DFT results

- As dangling bond (backed by one As, one Ga and one In) with added SH near the interface of Al<sub>2</sub>O<sub>3</sub> on As-terminated In<sub>0.5</sub>Ga<sub>0.5</sub>As(001), 1.3 Å from interface 2 on the In<sub>0.5</sub>Ga<sub>0.5</sub>As side, bottom As-terminated In<sub>0.5</sub>Ga<sub>0.5</sub>As(001) surface in contact with Al<sub>2</sub>O<sub>3</sub>: HISS (remark: one site in one model; the site was built around H, so may be tight; a lower structure may be missing; the passivant also bonds to other atoms; a nearby site is lower; a lower state of another sort isn't counted; not checked against measurements) free-radical SH binding energy (positive for binding), total charge 0 unchanged 2.08 eV, E<sub>b</sub> relative to an isolated SH radical (positive if bound), E<sub>F</sub> at midgap of In<sub>0.5</sub>Ga<sub>0.5</sub>As 1.61 eV